DFT results

We ran DFT (r2SCAN) on orthorhombic lutetium oxide [Pnma] and found that its incompressibility is 162 GPa. In the lab, Lu2O3 (Mn2O3 type, Ia-3) shows a bulk modulus of 139.74 GPa (polycrystal, 293 K, adiabatic, 96% dense, resonance). When monoclinic Mg7 Tl5 [C2/m] is calculated with r2SCAN+rVV10, the average volume per atom is 24 Å3/atom. We ran hybrid DFT (HSE06) on tetragonal Ag1 Ga1 O4 Zn2 [I4̄2m] and found that its calculated smallest direct gap is 1.94 eV and its calculated band gap in the presence of spin-orbit coupling is 1.60 eV. When the (0001) surface of Ti6CO2 [P-31m] is calculated with DFT (r2SCAN), the E_surf is 2.0 J/m2. When triclinic Co1 Cu8 Ga7 O16 [P1] is calculated with DFT (r2SCAN), the E_f is -1.3 eV/atom. We ran DFT (r2SCAN) on a monoclinic aluminum tantalate(111̄) slab [P2/c] and found that its ionization energy is 7.3 eV. When a monoclinic Bi2 Pd3 Sr1(100) slab [C2/m] (slab: large) is calculated with DFT (r2SCAN), the O adsorption energy (r2SCAN) is -0.412 eV, the *OOH adsorption energy ΔE from r2SCAN is 2.04 eV and the r2SCAN adsorption energy of O relative to that of OOH is -2.45 eV. When orthorhombic Cr1 Mg2 N3 [Cmc2₁] is calculated with DFT (r2SCAN), the average volume per atom is 12 Å3/atom.